First-principles data

[PBEsol] Li8CoO6 [P63cm], +2% uniaxial strain along [0001]: net spin moment = 0.3 μB per atom
[PBE] PbHgS2 (lead mercury sulfide) [R3m, No. 160]: ΔHf = -0.2 eV per atom
[GFN1-xTB (tight binding)] GaB4P5 [Cm], +2.4% biaxial strain in the (001) plane: theoretical Eg = 0.9 eV
[LDA] CaCdHg6S8 (calcium cadmium mercury sulfide) [P-42m, No. 111]: Voigt–Reuss–Hill shear modulus = 12.88 GPa, VRH-averaged elastic modulus E = 36.12 GPa, C11 = 71.00 GPa, C12 = 56.80 GPa, C13 = 56.64 GPa, C33 = 72.13 GPa
[PBEsol] As2 Ga6 P1 Sb3 [Pm, No. 6] (remark: doubtful): Voigt–Reuss–Hill shear modulus = 34.51 GPa, VRH-averaged elastic modulus E = 86.89 GPa, νH = 0.259, calculated Vickers hardness (empirical relation) = 5.211 GPa, longitudinal acoustic velocity (polycrystalline average) = 4.466 km/s, vt (polycrystal) = 2.547 km/s
[rev-vdW-DF2] Mo2STe3 [P-6m2], P3m1 order with 12% unlike pairs: ΔHf = -0.4 eV per atom
[r2SCAN] K3Cd2Cl7 (potassium cadmium chloride) [I4/mmm, No. 139] (remark: doubtful: it includes the strain energy of another functional's geometry): ΔHf = -1.8 eV per atom
[PBEsol] ordered AlSb0.25P0.75 [P-43m, No. 215]: volume = 22 Å3/atom